Computed values

Ba2HoO6Sb [Fm-3m, no. 225] | DFT (r2SCAN) | vibrational frequency with the highest IR intensity 614 cm-1 | maximum IR mode intensity 3024 km/mol | ΣI_IR 8176 km/mol | frequency of the highest polar LO mode 712 cm-1
CaF2 (calcium fluoride) [Fm-3m, no. 225] | DFT (r2SCAN) | vibrational frequency with the highest IR intensity 262 cm-1 | maximum IR mode intensity 824 km/mol | ΣI_IR 824 km/mol | frequency of the highest polar LO mode 475 cm-1 [experiment: zone-centre LO phonon 472 cm⁻¹ (fluorite, 80 K)]
DyS2Tl [R-3m, no. 166] | r2SCAN+rVV10 and r2SCAN | vibrational frequency with the highest IR intensity 178 cm-1 | maximum IR mode intensity 1267 km/mol | ΣI_IR 1941 km/mol | frequency of the highest polar LO mode 291 cm-1
AlAs3Ca3 [Pnma, no. 62] | DFT (r2SCAN) | vibrational frequency with the highest IR intensity 208 cm-1 | maximum IR mode intensity 555 km/mol | ΣI_IR 2745 km/mol | frequency of the highest polar LO mode 349 cm-1
GdMnGe2O7 [Cmme] | r2SCAN+U and HSE06 | vibrational frequency with the highest IR intensity 731 cm-1 | maximum IR mode intensity 1502 km/mol | ΣI_IR 8337 km/mol | frequency of the highest polar LO mode 862 cm-1
Ba3F2N2Sr [Cm, no. 8] | DFT (r2SCAN) | vibrational frequency with the highest IR intensity 206 cm-1 | maximum IR mode intensity 1015 km/mol | ΣI_IR 6364 km/mol | frequency of the highest polar LO mode 451 cm-1
C2H3MnN9O [P2_1/c, no. 14] | r2SCAN+rVV10 and HSE06 | vibrational frequency with the highest IR intensity 3181 cm-1 | maximum IR mode intensity 2752 km/mol | ΣI_IR 10587 km/mol | frequency of the highest polar LO mode 3370 cm-1
Mn2O4SeSr2 [Pnma, no. 62] | r2SCAN and HSE06 | vibrational frequency with the highest IR intensity 468 cm-1 | maximum IR mode intensity 2122 km/mol | ΣI_IR 5540 km/mol | frequency of the highest polar LO mode 672 cm-1
F6NiRu [R-3, no. 148] | r2SCAN+U and HSE06 | vibrational frequency with the highest IR intensity 555 cm-1 | maximum IR mode intensity 1355 km/mol | ΣI_IR 2576 km/mol | frequency of the highest polar LO mode 682 cm-1
Cd2Ge2As3P [C2] | r2SCAN+rVV10 and r2SCAN | vibrational frequency with the highest IR intensity 361 cm-1 | maximum IR mode intensity 304 km/mol | ΣI_IR 1608 km/mol | frequency of the highest polar LO mode 369 cm-1
MgF2 (magnesium fluoride) [I4_1/amd, no. 141] | DFT (r2SCAN) | vibrational frequency with the highest IR intensity 473 cm-1 | maximum IR mode intensity 406 km/mol | ΣI_IR 777 km/mol | frequency of the highest polar LO mode 632 cm-1
Bi2CrO6Sc [P2_1/c, no. 14] | r2SCAN+U and HSE06 | vibrational frequency with the highest IR intensity 382 cm-1 | maximum IR mode intensity 1289 km/mol | ΣI_IR 12047 km/mol | frequency of the highest polar LO mode 640 cm-1